According to scalar-relativistic ωB97M-V, a single gas-phase pair of neutral Be and Ca atoms (ΔE = E_pair − ΣE_atom, lowest electronic state identified) (remark: not checked against measurements) has an interaction potential at an internuclear distance of 1.3 Å of 10.15 eV, an interaction potential at an internuclear distance of 1.4 Å of 7.905 eV, an interaction potential at an internuclear distance of 1.5 Å of 6.365 eV, an interaction potential at an internuclear distance of 1.6 Å of 5.218 eV, an interaction potential at an internuclear distance of 1.8 Å of 3.573 eV and an interaction potential at an internuclear distance of 2 Å of 2.562 eV.
According to rev-vdW-DF2//r2SCAN+rVV10, phenylphosphonic acid adsorbed on bare Cu(111) (0.88 nm² cell) (remark: this method missed its lab check on desorption) has a ΔE_ads for the molecularly adsorbed state (negative = stable) of -1.06 eV.
At the HSE06 on r2SCAN geometries level, an O atom (bonded to 2 Ga and 2 Zn; 3.40 Å from the defect) at interstitial H (charge -1; as H on metal; nearest metals Zn at 1.8 Å, In at 1.8 Å, Zn at 3.0 Å, Ga at 3.0 Å and In at 3.0 Å) in amorphous oxide with a metal composition of In:Ga:Zn = 2:1:2 (remark: such values missed their lab check; a learned potential made the glass; usually not the lowest form at this charge; includes a lasting rearrangement of the glass) shows a C_Q(¹⁷O) of -3.22 MHz.
At the PBEsol level, a (001) rs-SrO/rs-BaO SL (cation planes per layer: 2 and 1 alternating, stress: 0, space group: I4/mmm, axes: pseudocubic, a ≤ b) (remark: the same calculation in PBEsol on the r2SCAN+rVV10 structure missed its lab check) shows an optical relative permittivity parallel to a of 4.02, a high-frequency dielectric constant along b of 4.02 and a high-frequency relative permittivity parallel to the c axis of 4.01.